{"formula": "beta-Ga2O3", "case": "substitutional Ti impurity at the Ga site neighboring H at an interstitial site (Ti(Ga)–H(i)), charge +1, spin 1/2, on the Ga site with 6 O at a mean 2.00 Å, about C1 symmetry, nucleus: Ti with 6 O at 1.95 to 2.21 Å, part of the defect and with the most spin", "xc": "PBEsol on HSE06 geometries", "remark": "transition-metal guests' couplings missed their lab check; the orbital term is left out, and may be large", "axial component of the ⁴⁷Ti hyperfine tensor, (A∥ − a_iso)/2 [MHz]": 14.2}
{"formula": "bixbyite In2O3", "case": "substitutional Mg impurity at the In site neighboring a substitutional Ti impurity at the In site (MgIn–TiIn), charge +1, spin 1/2, on the In site with 6 O at a mean 2.18 Å and the In site with 6 O at a mean 2.19 Å, about C1 symmetry, nucleus: Ti with 6 O at 1.93 to 2.06 Å, part of the defect, 1.93 Å from the atom with the most spin", "xc": "HSE06 hybrid DFT", "remark": "transition-metal guests' couplings missed their lab check; a lower, rearranged state exists; the orbital term is left out, and may be large", "axial component of the ⁴⁷Ti hyperfine tensor, (A∥ − a_iso)/2 [MHz]": -0.18}